* Ti6InGa2 in C2/m, (110) surface: r²SCAN workfunction 4.39 eV
* AsB2P in I-42d, tetragonal: the RPA on formation and cohesion (on r2SCAN's orbitals) formation energy from exact exchange plus RPA correlation (EXX+RPA) -0.33 eV/atom, atomisation energy per atom within the random phase approximation (RPA) 4.67 eV/atom
* Ce3Ni3Sb4 in I-43d, (110) surface: RPBE H adsorption energy (RPBE) -0.59 eV
* disodium molybdate (Na2MoO4) in R-3, rhombohedral: r²SCAN ρ_calc 2.71 g/cc, formation energy ΔE_cp relative to the most competing phases 47 meV atom⁻¹, cohesive energy of the solid 4.93 eV/atom; vs observed: Na2MoO4 (cubic, H1_1 type, Fd-3m): density = 3.6 g/cm³